At the transition-state theory on HSE06-D3(BJ)//r2SCAN+rVV10 level, the reaction O-H* + Hf(NMe2)4 → O-Hf(NMe2)3* + HNMe2 (Hf(NMe2)4 = tetrakis(dimethylamido)hafnium) at a full inhibitor layer of butyltrihydroxysilane (bound by Si(nBu)(OH)3 + H* → SiC4H11O2* + H2O; 2.8 per nm²), less one molecule per cell, on a-SiO2 with a surface OH coverage of 4.1 per nm² (1.45 nm² slab cell, gas phase at 10 Pa) (remark: not checked against measurements; from a constrained structure, not a true saddle; one patch of a glass that a learned potential made; the slab has a lower form; with estimated vibrations) shows a log10 of the reverse rate constant in s⁻¹ at 250 °C of 2.9 and a lg of the reactive collision probability at the surface at 250 °C of 0.0.